Calculated properties

According to WC, In₄Ga₃As₇ (space group No. 160) (R3m atomic arrangement with 14% mixed pairs) (remark: doubtful: it includes the strain energy of another functional's geometry) has an energy relative to the R3m order with 29% unlike pairs of -0.302 meV/atom.